rev-vdW-DF2 run on flake-C10 adsorbed on Ir(211), flake-C10: two fused rings of six bare carbon atoms finished: shortest bond from adsorbate C to surface Ir = 1.97 Å, longest C-C bond length within the adsorbate = 1.48 Å
rev-vdW-DF2 run on CCCCC adsorbed on the Al/Ir-terminated IrAl(110) surface finished: shortest bond from adsorbate C to surface Ir = 1.97 Å, shortest bond from adsorbate C to surface Al = 2.14 Å, longest C-C bond length within the adsorbate = 1.34 Å